Calculated properties

Compound	Case	Functional	Remark	Total integrated IR intensity of their stretching bands after the step (out-of-plane polarization) [km/mol]
SiO₂(101) (α-cristobalite, 4.9 single silanols/nm²)	cell's unreacted O-H bonds (2, held in place) around the step O-H* + Si(nPr)(OMe)3 → O-Si(nPr)(OMe)2* + MeOH, 1.6 nm² cell	PBEsol Born charges	not checked against measurements; the product may have lower forms; rough, from few k-points	11
Si(100)-(2×1), with one H on each dimer atom	cell's unreacted Si-H bonds (6, held in place) around the step Si-H* + SiMe3Cl → Si-SiMe3* + HCl, 1.2 nm² cell	PBEsol Born charges	not checked against measurements; the product may have lower forms; rough, from few k-points	68
α-Al₂O₃(0001) (hydroxylated, bridging OH: 15.3 nm⁻²)	cell's unreacted O-H bonds (19, held in place) around the step O-H* + SiH3(NSi2H6) → O-SiH3* + disilazane, 1.4 nm² cell	PBEsol Born charges	not checked against measurements; the product may have lower forms; rough, from few k-points	119
β-Si₃N₄(0001) covered with NH₂ (6.0 nm⁻²) and NH (6.0 nm⁻²)	cell's unreacted N-H bonds (16, held in place) around the step N-H* + Hf(NMe2)4 → N-Hf(NMe2)3* + HNMe2, 1.5 nm² cell	PBEsol Born charges	not checked against measurements; the product may have lower forms; rough, from few k-points	151